DFT results

We ran GGA-PBE on orthorhombic CuAl4 (space group Ccce) (pressurized to 5 GPa) and found that its density of states N(E) averaged over approximately EF ± 0.2 eV is 0.314 states/eV per atom.
When orthorhombic CaZrSn2Si2 (space group Imm2) is calculated with TPSS, the density of states N(E) averaged over approximately EF ± 0.2 eV is 0.527 states/eV per atom.
We ran SCAN on hexagonal NbAs (space group P-6m2) and found that its density of states N(E) averaged over approximately EF ± 0.2 eV is 0.177 states/eV per atom.
We ran LAK on tetragonal TiMoAgCu2 (space group I4mm) and found that its density of states N(E) averaged over approximately EF ± 0.2 eV is 0.919 states/eV per atom.
We ran SCAN on cubic Ti2MoNi (space group Fm-3m) and found that its density of states N(E) averaged over approximately EF ± 0.2 eV is 0.460 states/eV per atom and its mean carrier speed at the Fermi energy is 3.559 10⁵ m/s.
When a sheet of VS2 is calculated with r²SCAN, the density of states N(E) averaged over approximately EF ± 0.2 eV is 0.775 states/eV per atom.
When TiMoS2Se2 (space group Pm) is calculated with DFT-LDA, the density of states N(E) averaged over approximately EF ± 0.2 eV is 0.616 states/eV per atom.
When monoclinic Ti3PtAl4 (space group Pm) is calculated with DFT-LDA, the density of states N(E) averaged over approximately EF ± 0.2 eV is 0.681 states/eV per atom.
We ran DFT-LDA on hexagonal close-packed Ta and found that its density of states N(E) averaged over approximately EF ± 0.2 eV is 1.239 states/eV per atom.
When hcp Ag (under biaxial strain of -1.5% in the (11-20) plane) is calculated with GGA-PBEsol, the density of states N(E) averaged over approximately EF ± 0.2 eV is 0.284 states/eV per atom, the mean carrier speed at the Fermi energy is 12.89 10⁵ m/s, the energy difference ΔE with respect to the unstrained lattice is 4.198 meV/atom and the average in-plane normal stress (+ tensile, − compressive) is -2.487 GPa.
We ran GGA-PBE on monoclinic Ru2PtNi (space group P2/m) (lattice parameters set to Fe2PtNi values) and found that its density of states N(E) averaged over approximately EF ± 0.2 eV is 1.396 states/eV per atom, its mean carrier speed at the Fermi energy is 3.277 10⁵ m/s and its maximum site-projected spin moment is 0.000 Bohr magnetons.
We ran GGA-PBEsol on monoclinic Pt2Co2SiPd3 (space group Pm) and found that its density of states N(E) averaged over approximately EF ± 0.2 eV is 0.954 states/eV per atom, its spin polarization P close to the Fermi level is -57.49 % and its maximum site-projected spin moment is 1.822 Bohr magnetons.
When orthorhombic HfZrVN3 (space group Imm2) is calculated with GGA-PBEsol, the density of states N(E) averaged over approximately EF ± 0.2 eV is 0.471 states/eV per atom, the spin polarization P close to the Fermi level is 19.77 % and the maximum site-projected spin moment is 1.110 Bohr magnetons.
When hexagonal HfN (space group P63/mmc) (+3.6% uniaxial strain parallel to [0001]) is calculated with GGA-PBEsol, the density of states N(E) averaged over approximately EF ± 0.2 eV is 0.293 states/eV per atom, the energy difference ΔE with respect to the unstrained lattice is 22.46 meV/atom and the stress along the uniaxial loading direction (positive for tension) is 17.05 GPa.
When rhombohedral Hf2CN (space group R-3m) (under biaxial strain of +3% in the (11-20) plane) is calculated with GGA-PBEsol, the density of states N(E) averaged over approximately EF ± 0.2 eV is 0.240 states/eV per atom, the mean carrier speed at the Fermi energy is 8.650 10⁵ m/s, the energy difference ΔE with respect to the unstrained lattice is 36.49 meV/atom and the average in-plane normal stress (+ tensile, − compressive) is 15.93 GPa.
When cubic Sc3TiN4 (space group Pm-3m) (+3% uniaxial strain parallel to [111]) is calculated with DFT-LDA (remark: doubtful), the density of states N(E) averaged over approximately EF ± 0.2 eV is 0.164 states/eV per atom.
When orthorhombic AuAg2Bi2 (space group Cmce) (under biaxial strain of +2.4% in the (100) plane) is calculated with RPBE (remark: doubtful), the density of states N(E) averaged over approximately EF ± 0.2 eV is 0.422 states/eV per atom.
When cubic Ga (space group I-43d) (under biaxial strain of +0.5% in the (111) plane) is calculated with LAK, the density of states N(E) averaged over approximately EF ± 0.2 eV is 0.356 states/eV per atom.
When hexagonal WVS4 (space group P-6m2) (under biaxial strain of -3% in the (0001) plane) is calculated with LDA (VWN), the density of states N(E) averaged over approximately EF ± 0.2 eV is 0.477 states/eV per atom and the maximum site-projected spin moment is 0.000 Bohr magnetons.
When LiIr2Sn (space group Fm-3m) is calculated with DFT-LDA, the density of states N(E) averaged over approximately EF ± 0.2 eV is 0.273 states/eV per atom and the mean carrier speed at the Fermi energy is 9.161 10⁵ m/s.
We ran TPSS on WNbMo2 (space group P2/m) and found that its density of states N(E) averaged over approximately EF ± 0.2 eV is 0.447 states/eV per atom and its mean carrier speed at the Fermi energy is 7.417 10⁵ m/s.
We ran GGA-PBEsol on rhombohedral Hf4TiC5 (space group R-3m) and found that its density of states N(E) averaged over approximately EF ± 0.2 eV is 0.150 states/eV per atom.
We ran GGA-PBEsol on trigonal HfW2N3 (space group P-3m1) and found that its density of states N(E) averaged over approximately EF ± 0.2 eV is 0.388 states/eV per atom.
When orthorhombic NbAl (space group Cmmm) is calculated with GGA-PBEsol, the density of states N(E) averaged over approximately EF ± 0.2 eV is 0.450 states/eV per atom, the mean carrier speed at the Fermi energy is 5.406 10⁵ m/s, the Hill-averaged shear modulus GH is 74.72 GPa, the VRH Young's modulus is 193.1 GPa, the ν_VRH is 0.292 and the longitudinal wave velocity of the polycrystalline aggregate is 6.473 km/s.